Computed values

[r2SCAN ΔSCF on r2SCAN+rVV10 geometries] OH-terminated amorphous InGaZnO4 (6.9 OH nm⁻²), Zn atom (in C2H5Zn; bonded to C, and to 2 O of the surface) of the adsorbed product of the step O-H* + ZnEt2 → O-ZnEt* + C2H6, surface coverage 0.86 nm⁻² (remark: its lab check passed, but had no case like this; one small patch, and a learned potential made the glass; the surface is metastable, as it has a lower form; its calibration, in a metal, may not carry over; the product may have lower forms): core-level Zn 2p3/2 binding energy (from the vacuum level of the adsorbate-free surface, calibrated to one measured line) = 1026.87 eV